Calculated properties

Q: What does r2SCAN meta-GGA give for the (100) surface of SrAg4In8 (I4/mmm)?
A: The DFT-r2SCAN adsorption energy of atomic hydrogen is -0.088 eV, the DFT-r2SCAN CO adsorption energy is -0.46 eV and the ΔE(H*) − ΔE(CO*) computed with r2SCAN is 0.37 eV.

Q: What does r2SCAN meta-GGA give for Ca2Ge7O16 (P-4b2)?
A: The ρ is 4.66 g cm⁻³, the decomposition energy ΔEd (compound minus competing phases) is 2 meV atom⁻¹ and the atomisation energy per atom is 5.19 eV per atom.

Q: What does r2SCAN+rVV10 give for the (110) surface of cristobalite-like GeSe2 (I-42d)?
A: The surface energy σ is 0.48 J/m².

Task: estimate the r2SCAN+U result for the (110) surface of Ge2VO6 (C2/c).
Answer: adsorption energy for H₂O bound to a cationic metal or metalloid centre -0.98 eV, adsorption energy for NH₃ bound to a cationic metal or metalloid centre -0.92 eV and ΔΔE_ads(H₂O − NH₃) at a metal/metalloid ion site -0.06 eV

Q: What does r2SCAN+rVV10 give for the (010) surface of La3ZnO (Cmcm)?
A: The E_vac − EF is 2.97 eV.

Q: What does r2SCAN+rVV10 give for Zn2TeS (P3m1)?
A: The magnetic moment is 0.00 μB per atom.

Q: What does r2SCAN meta-GGA give for the (101) surface of KCu9Si4 (I4/mcm)?
A: The surface energy σ is 1.30 J/m².

Task: estimate the r2SCAN meta-GGA result for the (111) face of AlZn₂Ta (No. 123) (remark: on (111), next to Ta).
Answer: r²SCAN barrier height ΔE‡ for dissociating adsorbed CH₄ 0.70 eV, dissociative adsorption barrier of gas-phase CH₄ (r2SCAN) 0.58 eV and r2SCAN transition-state energy for CH₄ dissociation 0.58 eV

Q: What does r2SCAN meta-GGA give for the (201) surface of CaPt2AlSi (P4/nmm)?
A: The surface energy σ is 1.15 J/m².

Task: estimate the the study of a defect (r2SCAN+rVV10, against HSE06's band edges) result for interstitial H in Bi4SiSe7 (P-3m1).
Answer: E_f(defect) at EF = (EV + EC)/2 for the most favorable chemical potentials -0.69 eV

Q: What does DFT (PBEsol) give for the (212) face of V₃TaC (No. 62)?
A: The E_vac − EF is 4.46 eV.

Q: What does r2SCAN+rVV10 give for La₂PI₂ (No. 164)?
A: The ρ is 5.29 g cm⁻³, the decomposition energy ΔEd (compound minus competing phases) is -53 meV atom⁻¹, the atomisation energy per atom is 4.81 eV per atom and the DOS at EF is 0.35 per eV per atom.

Q: What does r2SCAN meta-GGA give for the neutral point defect V(Ag) in GaInAg₂S₄ (No. 82)?
A: The change in net magnetic moment per vacancy is 0.00 Bohr magnetons.

Task: estimate the r2SCAN+rVV10, harmonic result for MgAgSb (I-4c2).
Answer: lowest zone-centre optical mode frequency calculated with r2SCAN (negative if imaginary) 20 cm-1, r2SCAN maximum zone-center phonon frequency without the nonanalytic correction 251 cm-1, lowest wavenumber of the cell-doubling phonons calculated with r2SCAN (negative if imaginary) 28 cm-1, largest imaginary phonon frequency (r2SCAN, given as negative, 0 if none) 0 cm-1, maximum phonon frequency (r2SCAN) 251 cm-1 and first moment of the normalized r2SCAN phonon density of states 125 cm-1

Q: What does DD-r2SCANH with spin-orbit coupling give for post-perovskite SnCaO₃?
A: The DD-r2SCANH minimum direct gap minus fundamental gap is 0.00 eV.

Task: estimate the the study of adsorption in HSE06 (starting from r2SCAN's structures) result for the (101) face of marcasite RuP₂.
Answer: ΔE_ads(CO) at the HSE06 level -1.85 eV

Q: What does HSEsol give for SnIn₂CdAs₄ (No. 121)?
A: The calculated minimum direct band gap is 0.33 eV, the calculated E_gap with SO coupling is 0.23 eV, the ρ is 5.73 g cm⁻³ and the decomposition energy ΔEd (compound minus competing phases) is 1 meV atom⁻¹.

Q: What does a search for hops corrected in HSE06 (with a learned potential, which alone relaxed some or all structures) give for perovskite TmLaO₃?
A: The HSE06 diffusion barrier for interstitial copper along the most favourable path is 0.317 eV.

Q: What does r2SCAN meta-GGA give for the (010) face of CdAg₄Ge₂S₇ (No. 9) (remark: perhaps lowered by a distortion)?
A: The surface energy σ is 0.41 J/m².

Q: What does r2SCAN meta-GGA give for the neutral point defect V(Bi) in BiLiO₃ (No. 56)?
A: The change in net magnetic moment per vacancy is 1 Bohr magnetons.

Task: estimate the r2SCAN+rVV10 result for Sc₂SiSe (No. 141).
Answer: modulus of rigidity 55 GPa and elastic modulus (E) 135 GPa

Q: What does r2SCAN meta-GGA give for the (110) face of Nb₅Se₄ (No. 87)?
A: The E_vac − EF is 3.73 eV.

Task: estimate the r2SCAN+rVV10 result for Ca2P6O17 (P21).
Answer: ΔEf -2.59 eV per atom

Q: What does r2SCAN meta-GGA give for the neutral point defect V(N) in BeZnGe₂N₄ (No. 82) (nitrogen chemical potential at its upper limit)?
A: The defect formation enthalpy ΔHf is 2.97 eV.